We ran r2SCAN meta-GGA on interstitial B in amorphous Ru50Ta50 (initial guess: largest voids, structure relaxed, mean across sites) (remark: a learned potential made the glass) and found that its Bader charge of B (at rest) is -0.80 e, its Bader volume of B (at rest) is 9.3 Å³, its magnetic moment of B (at rest) is 0.0 μB and its distance from B to its nearest atom (at rest) is 2.15 Å.

When the bound B–vacancy pair, with the vacancy on the W site, in WSi2 in I4/mmm (B coordination: 4 Si + 3 W) is calculated with r2SCAN meta-GGA, the Bader charge of B is -2.25 e and the Bader volume of B is 12.9 Å³.

We ran r2SCAN meta-GGA on B trapped at a vacancy in Ti in P63/mmc (B next to 12 Ti) and found that its Bader charge of B is -1.74 e and its Bader volume of B is 18.4 Å³.

We ran r2SCAN meta-GGA on B_i diffusion in NiSi in Pnma (highest-lying saddle-point configuration for boron migration in the [100] direction, with 3 Si and 3 Ni beside the migrating atom) and found that its Bader charge of B is -1.24 e and its Bader volume of B is 10.1 Å³.

When a B atom (bonded to 4 H and B) of intact adsorbed B2H6 on clean C54-TiSi2(001) slab (θ = 0.64 nm⁻²) is calculated with r²SCAN on r²SCAN+rVV10 geometries (remark: the thin slab distorts; the surface is metastable, as it has a lower form; at best metastable, as a reacted form is lower; a charge-transfer final state, so the main line may lie higher), the Bader charge of B (with the core hole, counting its charge) is -0.28 e and the adsorbate's gain of Bader electrons with the core hole (which overstates the charge transfer) is 0.96.

We ran r2SCAN meta-GGA on B migration by the interstitial mechanism in TaN in P-6m2 (at rest B takes a site of N and pushes that atom out, at the highest saddle for diffusion in three dimensions, B next to 1 N and 2 Ta) and found that its Bader charge of B is 0.40 e and its Bader volume of B is 5.3 Å³.

When B on In's site at the intrinsic stacking fault on (111) in InAs in F-43m (charge 0) is calculated with r²SCAN (VASP), the Bader charge of B (on the site nearest the fault plane) is 0.2 e, the shortest B-As distance (on the site nearest the fault plane) is 2.186 Å, the displacement of B off its site (on the site nearest the fault plane) is 0.02 Å, the Bader charge of B (far from the fault) is 0.2 e, the shortest B-As distance (far from the fault) is 2.183 Å and the displacement of B off its site (far from the fault) is 0.00 Å.

When interstitial B in amorphous Ta50Si20N30 (initial guess: largest voids, structure relaxed, mean across sites) is calculated with r2SCAN meta-GGA (remark: a learned potential made the glass), the Bader charge of B (at the easiest hop's saddle) is -0.86 e, the Bader volume of B (at the easiest hop's saddle) is 11.0 Å³, the magnetic moment of B (at the easiest hop's saddle) is 0.0 μB and the distance from B to its nearest atom (at the easiest hop's saddle) is 1.74 Å.

When B_i in Pt in Fm-3m (B at its preferred site, with 6 Pt in its coordination shell) is calculated with r2SCAN meta-GGA (remark: run without spin, though r2SCAN would give the crystal moments), the Bader charge of B is 0.65 e and the Bader volume of B is 4.5 Å³.

We ran r2SCAN meta-GGA on C_N in h-BN (at the experimental lattice parameters, charge state -1) and found that its Bader charge of B (mean over 3 atoms 1.5 Å from the defect's centre) is 2.10 e, its Bader charge of N (mean over 6 atoms 2.5 Å from the defect's centre) is -2.22 e, its Bader charge of B (mean over 3 atoms 2.9 Å from the defect's centre) is 2.21 e, its Bader charge of B (mean over 2 atoms 3.3 Å from the defect's centre) is 2.22 e and its Bader charge of N (one atom 3.6 Å from the defect's centre) is -2.22 e.

When B_Al-V_N in wurtzite AlN (charge +3, atom: B with 3 N at 1.52 to 1.53 Å, part of the defect) is calculated with r2SCAN meta-GGA, the Bader charge of B (ground state) is 2.16 e.

When B trapped at a vacancy of Ti in TiAl3 in I4/mmm (B next to 5 Al and 3 Ti, host Al displaced off the lattice sites) is calculated with r2SCAN meta-GGA, the Bader charge of B is -1.82 e and the Bader volume of B is 16.6 Å³.